DFT results

calomel (mercurous chloride)
functional: r²SCAN
density ρ: 6.94 g/cm^3
energy relative to the most stable decomposition products: -85 meV atom⁻¹
cohesive energy Ec: 1.59 eV atom⁻¹
measured: density = 7.15 g/cm³ (calomel, tetragonal), cohesive energy = 631.21 kJ/mol for Hg2Cl2 (enthalpy of atomisation at 298.15 K)

Na2Se (sodium selenide) (Pnma)
functional: HSE06
calculated energy band gap: 2.62 eV

Y6Co2Sn (Immm)
functional: r²SCAN
max. atomic moment: 1.11 μ_B
saturation magnetisation μ_0M_s: 0.01 T
magnitude of the spin polarization at the Fermi level: 12 %
magnetic energy difference ΔE = E_other − EFM (lowest-energy other order): 3 meV per magnetic atom

Cs3TlPb4 (Cmcm)
functional: DD-r²SCANH with spin-orbit coupling
calculated energy band gap: 1.20 eV